First-principles data

Calculations on orthorhombic S (sulfur) [Cmcm] with HSE06+D3 yield a mean electron mass of 0.37 m_e. With PBEsol, we obtain for Ca3Al2O6 [I4/mmm] an energy of formation of -3.05 eV/atom. In experiments on Ca3Al2O6 (Pa-3), the formation enthalpy is -3556.4 kJ/mol (298 K).